Simulation summary

[hybrid DFT (HSE06)] α-quartz SiO2 [P3221], As on Si's site next to interstitial H, charge -1, spin 1/2, about C1 symmetry, nucleus: O with 1 Si at 1.60 Å and 1 As at 1.87 Å, 1.87 Å from the atom with the most spin (remark: this charge is never the stable one): ¹⁷O isotropic hyperfine coupling constant = -1.65 MHz, axial component of the ¹⁷O hyperfine tensor, (A∥ − A_iso)/2 = -5.73 MHz, quadrupolar coupling constant χ of oxygen-17 = -6.32 MHz, quadrupole asymmetry parameter = 0.74, ∫(ρ↑ − ρ↓) dV over the atom's Voronoi cell = 0.035 electrons, site-projected net spin of p character (PAW sphere) = 0.019 electrons
[r²SCAN on HSE06 geometries] monoclinic hafnium oxide [P2₁/c], Cu at an interstitial site, charge +2, spin 1/2, about Ci symmetry, nucleus: O with 1 Cu at 1.91 Å and 3 Hf at 2.15 to 2.21 Å, 1.91 Å from the atom with the most spin, mean of 2 alike (remark: in a test radical the isotropic part was over 25% off the all-electron value): ¹⁷O isotropic hyperfine coupling constant = -43.3 MHz, axial component of the ¹⁷O hyperfine tensor, (A∥ − A_iso)/2 = -18.4 MHz
[hybrid DFT (HSE06)] sapphire (alumina), Ge–H complex (Ge(Al)–Hᵢ), charge +1, spin 1/2, about C1 symmetry, nucleus: O with 3 Al at 1.85 to 1.99 Å and 1 Ge at 1.93 Å, 1.93 Å from the atom with the most spin (remark: this charge is never the stable one): ¹⁷O isotropic hyperfine coupling constant = -138 MHz, axial component of the ¹⁷O hyperfine tensor, (A∥ − A_iso)/2 = -20.2 MHz, ∫(ρ↑ − ρ↓) dV over the atom's Voronoi cell = 0.122 electrons, local s-channel spin population (PAW-sphere projection) = 0.015 electrons, site-projected net spin of p character (PAW sphere) = 0.095 electrons